Calculated properties

Y3InO6 (#146)
functional: LDA
remark: doubtful: it includes the strain energy of another functional's geometry
In2O3–Y2O3 mixing energy (R-3c endmembers as reference): 17.26 meV atom⁻¹